When Sb(SiMe3)3 adsorbed on α-cristobalite SiO2(101) with 4.9 single silanols per nm² (molecularly adsorbed at 0.61 per nm²) is calculated with r²SCAN+rVV10, the surface preparation energy (distortion to the adsorption geometry) is 0.17 eV, the molecular deformation energy on adsorption is 0.06 eV, the interaction energy between the distorted adsorbate and distorted surface is -1.13 eV and the nonlocal dispersion contribution to the adsorption energy is -0.56 eV.
We ran r²SCAN+rVV10 on HfCl4 adsorbed on Cl-terminated Si(100)-(2×1) with one Cl per dimer atom (molecularly adsorbed at 0.85 per nm²) and found that its surface preparation energy (distortion to the adsorption geometry) is 0.00 eV, its molecular deformation energy on adsorption is 0.01 eV, its interaction energy between the distorted adsorbate and distorted surface is -0.35 eV, its nonlocal dispersion contribution to the adsorption energy is -0.25 eV, its change in zero-point energy upon adsorption is 0.01 eV and its largest harmonic wavenumber of the adsorbed species is 397 1/cm.
We ran r²SCAN+rVV10 on (2,4-dimethylpentadienyl)(ethylcyclopentadienyl)ruthenium adsorbed on bare TiN(100) (coverage 0.86 per nm², intact) and found that its surface preparation energy (distortion to the adsorption geometry) is 0.03 eV, its molecular deformation energy on adsorption is 0.02 eV, its interaction energy between the distorted adsorbate and distorted surface is -1.11 eV and its nonlocal dispersion contribution to the adsorption energy is -0.72 eV.
When MgCp2 adsorbed on fluorinated monoclinic HfO2(001), with 7.6 bridging F per nm² (molecularly adsorbed at 0.95 per nm²) is calculated with r²SCAN+rVV10 (remark: partly dissociated, with a bond stretched by over 18%; one of several forms of this termination; the surface is metastable, as it has a lower form), the surface preparation energy (distortion to the adsorption geometry) is 0.57 eV, the molecular deformation energy on adsorption is 1.48 eV, the interaction energy between the distorted adsorbate and distorted surface is -3.65 eV and the nonlocal dispersion contribution to the adsorption energy is -0.69 eV.
We ran r²SCAN+rVV10 on B2H6 on unpassivated, bare Cu(111) (molecularly adsorbed at 1.14 per nm²) and found that its surface preparation energy (distortion to the adsorption geometry) is 0.02 eV, its molecular deformation energy on adsorption is 0.03 eV, its interaction energy between the distorted adsorbate and distorted surface is -0.34 eV and its nonlocal dispersion contribution to the adsorption energy is -0.22 eV.
When CH4 on clean α-Al2O3(0001) (molecularly adsorbed at 0.73 per nm²) is calculated with r²SCAN+rVV10, the surface preparation energy (distortion to the adsorption geometry) is 0.10 eV, the molecular deformation energy on adsorption is 0.03 eV, the interaction energy between the distorted adsorbate and distorted surface is -0.51 eV, the nonlocal dispersion contribution to the adsorption energy is -0.12 eV, the change in zero-point energy upon adsorption is 0.04 eV and the largest harmonic wavenumber of the adsorbed species is 3137 1/cm.
We ran r²SCAN+rVV10 on (3-aminopropyl)triethoxysilane adsorbed on Ru(0001), with a full layer of H in fcc hollows (molecularly adsorbed at 0.63 per nm²) (remark: at best metastable, as a reacted form is lower in r2SCAN+rVV10) and found that its surface preparation energy (distortion to the adsorption geometry) is 0.28 eV, its molecular deformation energy on adsorption is 0.16 eV, its interaction energy between the distorted adsorbate and distorted surface is -1.76 eV and its nonlocal dispersion contribution to the adsorption energy is -0.82 eV.
We ran r²SCAN+rVV10 on N2H4 adsorbed on the W(110)(2×1)-O surface with O in threefold hollows at 1/2 ML (molecularly adsorbed at 0.88 per nm²) and found that its surface preparation energy (distortion to the adsorption geometry) is 0.39 eV, its molecular deformation energy on adsorption is 0.35 eV, its interaction energy between the distorted adsorbate and distorted surface is -2.42 eV, its nonlocal dispersion contribution to the adsorption energy is -0.34 eV, its change in zero-point energy upon adsorption is 0.11 eV and its largest harmonic wavenumber of the adsorbed species is 3493 1/cm.
When NH2 on 1 ML H-capped 4H-SiC(0001) (one H atop each top Si) (molecularly adsorbed at 1.02 per nm²) is calculated with r²SCAN+rVV10 (remark: at best metastable, as a reacted form is lower in r2SCAN+rVV10), the surface preparation energy (distortion to the adsorption geometry) is 0.00 eV, the molecular deformation energy on adsorption is 0.00 eV, the interaction energy between the distorted adsorbate and distorted surface is -0.12 eV, the nonlocal dispersion contribution to the adsorption energy is -0.07 eV, the change in zero-point energy upon adsorption is 0.04 eV and the largest harmonic wavenumber of the adsorbed species is 3446 1/cm.
We ran r²SCAN+rVV10 on WF6 on clean β-Ga2O3(010) (molecularly adsorbed at 0.73 per nm²) (remark: the surface is metastable, as it has a lower form; at best metastable, as a reacted form is lower in r2SCAN+rVV10; a bond of the surface opens) and found that its surface preparation energy (distortion to the adsorption geometry) is 4.53 eV, its molecular deformation energy on adsorption is 4.57 eV, its interaction energy between the distorted adsorbate and distorted surface is -11.86 eV and its nonlocal dispersion contribution to the adsorption energy is -0.45 eV.
We ran r²SCAN+rVV10 on octafluorocyclobutane adsorbed on amorphous Si3N4 with 4.3 NH2 and 4.3 NH per nm² (molecularly adsorbed at 0.86 per nm²) (remark: one small patch, and a learned potential made the glass; the surface is metastable, as it has a lower form) and found that its surface preparation energy (distortion to the adsorption geometry) is 0.08 eV, its molecular deformation energy on adsorption is 0.01 eV, its interaction energy between the distorted adsorbate and distorted surface is -0.64 eV and its nonlocal dispersion contribution to the adsorption energy is -0.38 eV.